DFT results

[r2SCAN] Mo in Im-3m, #229, [100] tensile test at a constant confining pressure of 8 GPa, other stresses relaxed, stress and strain measured from the hydrostatically compressed state: d(Mo–Mo) (most elongated Mo–Mo bond, tensile strain ε = 12.5%) = 3.512 Å, d(Mo–Mo) (most elongated Mo–Mo bond, tensile strain ε = 15%) = 3.590 Å